Computed values

* Ca-Co-Ga compound CaCo2Ga3 (space group Cmcm), Cd_Ga (9-fold site), 1 out of 12: SG4 (remark: doubtful: it includes the strain energy of another functional's geometry) energy of substitution 1.48 eV
* NbW3Se8 (space group Imm2), Fe substituting for W (site 1 of 2), 1 in 6: r2SCAN-L (remark: doubtful: it includes the strain energy of another functional's geometry) energy of substitution 0.89 eV
* chalcopyrite-type zinc germanium phosphide, Au_Ge, 1 out of 8: PET-MAD-S 1.6 (machine-learned potential) energy of substitution 1.82 eV
* chromium silicon telluride (CrSiTe3) (space group R-3), B_Si, 1 out of 6: rev-vdW-DF2 energy of substitution 0.55 eV
* LaPdP (space group P63/mmc), Pt substituting for Pd, 1 in 8: r2SCAN meta-GGA energy of substitution -0.30 eV
* Zr-Au-Zn compound ZrAuZn2 (space group F-43m), Al_Zn (next to 4 Au and 4 Zn), 1 out of 16: DFT (PBEsol) energy of substitution -0.07 eV
* β-ditantalum nitride, Sb_Ta, 1 out of 18: SevenNet-0 (machine-learned potential) energy of substitution 2.93 eV
* Nb4CuSi (niobium copper silicide) (space group P4/mcc), Pd_Cu, 1 out of 8: r2SCAN meta-GGA energy of substitution -0.27 eV